Calculated properties

At the r2SCAN meta-GGA level, Ni₇Fe₂Gd₃(0001) (No. 166) shows an adsorption energy of H2O by r2SCAN of -0.88 eV, an adsorption energy of NH3 by r2SCAN of -0.93 eV and an adsorption energy of H2O less that of NH3 by r2SCAN of 0.055 eV.
At the r2SCAN meta-GGA level, the (111) surface of L12 NbRu3 (Pm-3m) shows an adsorption energy of H2O by r2SCAN of -0.71 eV, an adsorption energy of NH3 by r2SCAN of -1.02 eV and an adsorption energy of H2O less that of NH3 by r2SCAN of 0.31 eV.
According to r2SCAN meta-GGA, Al₂Mo₃Nb₃(101̄1) (No. 155) has an adsorption energy of H2O by r2SCAN of -0.92 eV, an adsorption energy of NH3 by r2SCAN of -1.12 eV and an adsorption energy of H2O less that of NH3 by r2SCAN of 0.199 eV.
According to r2SCAN meta-GGA, chalcopyrite SnMgAs₂(110) has an adsorption energy of H2O by r2SCAN of -1.23 eV.
According to r2SCAN meta-GGA, the (001) surface of CaBi6O4(PO4)4 (P-1) has an adsorption energy of H2O by r2SCAN of -0.95 eV.
According to r2SCAN meta-GGA, RuLaGe(001) (No. 129) has an adsorption energy of H2O by r2SCAN of -0.63 eV, an adsorption energy of NH3 by r2SCAN of -0.57 eV and an adsorption energy of H2O less that of NH3 by r2SCAN of -0.067 eV.
At the r2SCAN meta-GGA level, the (121) surface of Nd3Ag4Sn4 (Immm) shows an adsorption energy of H2O by r2SCAN of -0.94 eV, an adsorption energy of NH3 by r2SCAN of -1.10 eV and an adsorption energy of H2O less that of NH3 by r2SCAN of 0.164 eV.
At the r2SCAN meta-GGA level, Co₁₉Si₈B₄(111) (No. 5) shows an adsorption energy of H2O by r2SCAN of -0.71 eV, an adsorption energy of NH3 by r2SCAN of -1.15 eV and an adsorption energy of H2O less that of NH3 by r2SCAN of 0.446 eV.
According to r2SCAN meta-GGA, the (110) surface of Ni3Pt4Al (I4/mmm) (slab: large) has an adsorption energy of H2O by r2SCAN of -0.78 eV, an adsorption energy of NH3 by r2SCAN of -1.29 eV and an adsorption energy of H2O less that of NH3 by r2SCAN of 0.51 eV.
At the r2SCAN meta-GGA level, the (110) surface of NiPdGe2 (Pmc21) shows an adsorption energy of H2O by r2SCAN of -0.33 eV, an adsorption energy of NH3 by r2SCAN of -0.68 eV and an adsorption energy of H2O less that of NH3 by r2SCAN of 0.354 eV.
At the r2SCAN meta-GGA level, epsilon-InNi(0001) shows an adsorption energy of H2O by r2SCAN of -0.32 eV, an adsorption energy of NH3 by r2SCAN of -0.64 eV and an adsorption energy of H2O less that of NH3 by r2SCAN of 0.319 eV.
According to r2SCAN meta-GGA, IrBaO₂(110) (No. 63) has an adsorption energy of H2O by r2SCAN of -0.98 eV, an adsorption energy of NH3 by r2SCAN of -0.67 eV and an adsorption energy of H2O less that of NH3 by r2SCAN of -0.311 eV.
At the r2SCAN meta-GGA level, RuTh₃(010) (No. 62) (slab: large) shows an adsorption energy of H2O by r2SCAN of -0.83 eV, an adsorption energy of NH3 by r2SCAN of -0.76 eV and an adsorption energy of H2O less that of NH3 by r2SCAN of -0.064 eV.
At the r2SCAN meta-GGA level, the (110) surface of Hf3Ru4In (Im-3m) (slab: large) shows an adsorption energy of H2O by r2SCAN of -0.88 eV, an adsorption energy of NH3 by r2SCAN of -1.12 eV and an adsorption energy of H2O less that of NH3 by r2SCAN of 0.239 eV.
According to r2SCAN meta-GGA, Cu₅Pd₄Ge (No. 2) has an adsorption energy of H2O by r2SCAN of -0.41 eV, an adsorption energy of NH3 by r2SCAN of -0.74 eV and an adsorption energy of H2O less that of NH3 by r2SCAN of 0.333 eV.
At the r2SCAN meta-GGA level, Cu₂YSb₂(010) (No. 63) shows an adsorption energy of H2O by r2SCAN of -0.76 eV, an adsorption energy of NH3 by r2SCAN of -0.91 eV and an adsorption energy of H2O less that of NH3 by r2SCAN of 0.142 eV.